First-principles data

* BiCd2O6Sb (space group R3, No. 146): DFT-r2SCAN r²SCAN bandgap excluding SOC 2.57 eV
* EuP2Sn2 (space group R-3m, No. 166): r2SCAN+rVV10 magnetic moment at the Eu site 6.79 μB
* tetragonal H2O4PRb: r2SCAN shifted to the HSE06 gap direct absorption edge (α = 1 μm⁻¹) 8.43 eV, calculated absorption edge offset above E_g 1.11 eV, direct absorption edge (α = 10 μm⁻¹) 9.05 eV, α at 589 nm (direct transitions only) 0.00 per μm, ideal solar cell efficiency for a 0.5 μm thick absorber with direct absorption only 0.0 %
* Ca3S8Y4 (space group C2/m, No. 12): DFT-r2SCAN real part of the dielectric constant at a wavelength of 633 nm 2.0, imaginary relative permittivity (2nk) at 633 nm 0.58
* EuFK2O10Si4 (space group P2_1/m, No. 11): DFT-r2SCAN n-type DOS effective mass 16 m_0, effective density of states in the conduction band at room temperature 1.5e+21 cm⁻³, separation between the lowest conduction band and the next one of the same spin 0.00 eV, E_CBM(opposite spin) − E_CBM 3.72 eV, hole DOS effective mass 14 m_0, effective valence band density of states (300 K) 1.3e+21 cm⁻³
* La4PdPt2 (space group C2/m): DFT-r2SCAN ω_p 2.85 eV, Fermi velocity v_F (rms) 3.94 ×10⁵ m/s, λ × ρ_0 24.7 ×10⁻¹⁶ Ω m², smallest intraband plasma frequency 2.67 eV, Drude plasma energy (maximum over directions) 3.07 eV, ρλ along the most favorable axis 21.3 ×10⁻¹⁶ Ω m²
* P3PrSi (space group Pna2_1, No. 33): DFT-r2SCAN valence-band separation E_v1 − E_v2 0.00 eV
* Ba2Ge3Pd4Sb (space group P-4m2, No. 115): DFT-r2SCAN Ge 4p PDOS per atom integrated over occupied states 3.0, barycentre of the filled part of the Ge 4p band referenced to the Fermi energy -2.84 eV, Sb 5s PDOS per atom integrated over occupied states 1.7, barycentre of the filled part of the Sb 5s band referenced to the Fermi energy -9.48 eV, Sb 5p PDOS per atom integrated over occupied states 3.6, barycentre of the filled part of the Sb 5p band referenced to the Fermi energy -3.11 eV
* C14H22Cl4N2NiO10 (space group P-1, No. 2): r2SCAN+rVV10 m*_h,b 19 m_0
* Mo6Ta2V (space group C2/m, No. 12): DFT-r2SCAN free-carrier plasma energy without interband screening 6.18 eV, lowest bare plasma energy over all polarisations 5.93 eV, lowest plasmon energy ħω_pl 11.03 eV, localised surface plasmon Q factor (−ε_1/ε_2) for 633 nm light 0.09, solar absorptance α_s (opaque) 33 %, visible light transmission (VLT) through a 10 nm film 15 %
* MgRhSc3 (space group C2/m, No. 12): DFT-r2SCAN ω_p 2.88 eV, Fermi velocity v_F (rms) 3.20 ×10⁵ m/s, λ × ρ_0 20.4 ×10⁻¹⁶ Ω m², smallest intraband plasma frequency 2.39 eV, Drude plasma energy (maximum over directions) 3.58 eV, ρλ along the most favorable axis 14.4 ×10⁻¹⁶ Ω m²
* CaCdCl5In (space group C2/c, No. 15): r2SCAN+rVV10 main component V_zz of the EFG tensor at Ca -1.77 ×10²¹ V/m², (V_xx − V_yy)/V_zz at the Ca site 0.19, magnitude of C_Q(Ca) 1.75 MHz, highest pure quadrupole resonance frequency of calcium 0.373 MHz, main component V_zz of the EFG tensor at Cd -5.20 ×10²¹ V/m², (V_xx − V_yy)/V_zz at the Cd site 0.20